{"compound": "tetragonal Zn₃Rh₄Sb", "space_group": "I4/mmm, no. 139", "method": "PBEsol", "volume [Å³/atom]": 13.9}
{"compound": "monoclinic TaBiBa₂O₆", "system": "-0.75% uniaxial strain along [001]", "method": "evGW0@PBEsol", "onset of strong absorption (10 per μm) [eV]": 4.295, "reflectance at 589 nm [%]": 14.77, "refractive index at 589 nm": 2.249, "extinction coefficient at 589 nm": 0.000, "refractive index at 193 nm": 2.759, "extinction coefficient at 193 nm": 1.425}
{"compound": "monoclinic AuLuSSe", "space_group": "C2/m, no. 12", "method": "AM05", "mean electron effective mass [m_e]": 0.16}
{"compound": "BaCuTe2", "space_group": "P4/nmm", "system": "-0.5% biaxial strain in the (001) plane", "method": "rVV10", "density of states within about 0.2 eV of the Fermi level [states/eV per atom]": 0.223}